PtMn$_{3}$Li (space group P2$_{1}$2$_{1}$2$_{1}$) / r2SCAN / volume 14.6 Å³/atom
Dy3Pt8Sb4 (space group P-43m) / PBE / volume 20.0 Å³/atom
PtTa$_{4}$P (space group P4/mcc) / r2SCAN / volume 16.5 Å³/atom
WBeN$_{2}$ (space group R3m) / r2SCAN / volume 8.9 Å³/atom